Simulation summary

Crystal, Symmetry, Method, Shear modulus (Hill average) [GPa], Young's modulus (Hill average) [GPa], Elastic constant C11 [GPa], Elastic constant C12 [GPa], Elastic constant C13 [GPa], Elastic constant C33 [GPa]
Ga₂S₂Te, "I4₁md, no. 109", PET-MAD-S 1.6 (machine-learned potential), 22.77, 55.05, 66.17, 14.41, 15.44, 61.06